Task: estimate the rev-vdW-DF2 result for atomic Si on the N-terminated ε-TaN(10-11) surface (1.2 Si atoms/nm², most stable site).
Answer: height of Si above the clean surface's top atoms 0.99 Å, distance from Si to the nearest Ta 2.60 Å, distance from Si to the nearest N 2.94 Å and Bader charge of Si -0.61 e